First-principles data

Compound & Space group & System & Method & Result \\
\hline
Sr2GaSiP & P21/m & - & HSE06 & computed bandgap energy 0.48 eV \\
BSiTi$_3$ & Cmcm & at the lattice parameters of Ti$_3$SiC & LDA & density of states within about 0.2 eV of the Fermi energy 0.679 states/eV per atom \\
Al$_2$As$_2$Ca & P6$_3$/mmc & - & PBEsol & elastic constant C$_{33}$ 111.8 GPa; elastic constant C$_{44}$ 36.94 GPa; polycrystalline Poisson's ratio ν (Hill average) 0.233; longitudinal sound velocity v$_l$ (polycrystalline) 5.723 km s⁻¹; transverse elastic wave velocity in the polycrystal 3.375 km s⁻¹; Debye temperature from elastic constants 392.1 K \\
In$_2$SSn & I-42d & +1.5% (001) biaxial strain & WC & computed bandgap energy 0.00 eV \\